DFT results

At the DFT (r2SCAN) level, calcite-type BGaO₃ in #167 shows a modulus of rigidity (G) of 117 GPa and a Young's modulus E of 297 GPa.